Computed values

PBEsol ΔSCF on r²SCAN geometries gives Cd on the Hf site (CdHf) in baddeleyite-type HfO₂ (charge -2, atom: O with 2 Hf at 1.97 to 2.05 Å and 1 Cd at 2.19 Å, 2.2 Å from the defect) (remark: such values missed their lab check) an oxygen 1s core-electron binding energy minus its value at the same site in the defect-free lattice of -0.94 eV and an O 1s XPS chemical shift vs. the mean of all oxygen sites in the defect-free crystal of -1.17 eV.

HSE06 ΔSCF on r²SCAN geometries gives an O atom (of a hydroxyl; neighbours Zn at 2.15 Å (which has 5 O), In at 2.21 Å (6 O), In at 2.31 Å (5 O); H at 0.967 Å; 0.97 Å from the defect) at interstitial H (charge -1; as a hydroxyl; nearest metals Zn at 2.6 Å, In at 2.7 Å, In at 2.7 Å, Ga at 3.0 Å and Ga at 3.3 Å) in InGaZnO₄ (amorphous, low density, 5.24 g/cm³) (remark: a learned potential made the glass; metals trap two of the electrons, and in HSE06 such forms are almost never as stable as charge +1; includes a lasting rearrangement of the glass; without the cell's charged background, about 0.2 eV higher per unit of positive charge) an O 1s binding energy relative to the average for oxygen in the defect-free film of 1.44 eV.

r²SCAN ΔSCF on HSE06 geometries gives an O atom (bonded to 2 Si at 1.62 to 1.69 Å with an angle of 126°; 3.2 Å from the defect's centre; 0.9 Å into the amorphous SiO2 from the interface) at a Si dangling bond (backed by two Si and one Ge) (charge -1; 0.6 Å into the Si0.75Ge0.25 from the interface) in a stack of SiO₂/strained-Si₀.₇₅Ge₀.₂₅(110) (in-plane lattice constant of Si) (remark: atoms' shifts narrowly missed their lab check; one small model of the interface) an O 1s chemical shift from the average binding energy in the bulk-like region of the amorphous SiO₂ in the absence of the defect of -1.61 eV.

r²SCAN ΔSCF gives an O atom (neighbours Ga at 1.94 Å (which has 4 O), Ga at 1.95 Å (4 O), Ga at 2.06 Å (5 O), Zn at 2.31 Å (5 O)) in In-Ga-Zn oxide (amorphous, 1:4:1 metal atomic ratio) (pristine, quenched model 1) (remark: not checked against measurements; a learned potential made the glass) an O 1s binding energy relative to the average for oxygen in the defect-free film of 1.09 eV.